When Ti₂WPtSi₄ (Pm) is calculated with PET-OMat-S (machine-learned potential), the lowest optical-branch frequency at the BZ center (negative for an imaginary mode) is 64.91 1/cm.

When CsKFe₄As₄ (Cmmm) is calculated with MACE-MPA-0 (machine-learned potential), the lowest optical-branch frequency at the BZ center (negative for an imaginary mode) is 63.32 1/cm.

When ordered Sn₀.₅Ge₀.₅O₂ (P2₁/c) (under biaxial strain of -0.8% in the (001) plane) is calculated with rigid-ion Morse (force field), the lowest optical-branch frequency at the BZ center (negative for an imaginary mode) is 85.08 1/cm.

When alpha-silicon nitride is calculated with PET-OMat-S (machine-learned potential), the lowest optical-branch frequency at the BZ center (negative for an imaginary mode) is 130.8 1/cm.

We ran MACE-MPA-0 (machine-learned potential) on SnAl₂HfO₆ (P4/mmm) and found that its lowest optical-branch frequency at the BZ center (negative for an imaginary mode) is -177.4 1/cm.

We ran DFT-LDA on Cd2SSe (P3m1) and found that its lowest optical-branch frequency at the BZ center (negative for an imaginary mode) is 36.49 1/cm.

We ran revPBE+D3 on SrSnO₃ (strontium stannate) (Imma) (under biaxial strain of -4.5% in the (001) plane) and found that its lowest optical-branch frequency at the BZ center (negative for an imaginary mode) is 95.42 1/cm.

We ran SevenNet-0 (machine-learned potential) on TiWCu2 (P4mm) (remark: doubtful: it relaxed to a cell whose proportions differ from the given one's by over 8%) and found that its lowest optical-branch frequency at the BZ center (negative for an imaginary mode) is 128.1 1/cm.

When tetragonal tin monoxide is calculated with DFT-LDA, the lowest optical-branch frequency at the BZ center (negative for an imaginary mode) is 116.3 1/cm.

When Sc2TiGeO7 (Cmc21) is calculated with SevenNet-l3i5+D3(BJ) (machine-learned potential), the lowest optical-branch frequency at the BZ center (negative for an imaginary mode) is 39.93 1/cm.

We ran Stillinger-Weber (force field) on ordered Cd₀.₅Hg₀.₅Se (P3m1) (under uniaxial strain of +0.75% in the [11̄00] direction) and found that its lowest optical-branch frequency at the BZ center (negative for an imaginary mode) is 58.59 1/cm.

When MgZnSi₄O₁₀ (Amm2) is calculated with SevenNet-0 (machine-learned potential), the lowest optical-branch frequency at the BZ center (negative for an imaginary mode) is 119.6 1/cm.